With r2SCAN+rVV10 with HSE06 band edges, we obtain for R-3m HgIn(10-14) on Pmn21 Cu2CdSiS4(010) (remark: this method failed a lab check: a barrier's change between two metals on one substrate) an electron barrier of 0.720 eV and a hole barrier of 1.64 eV.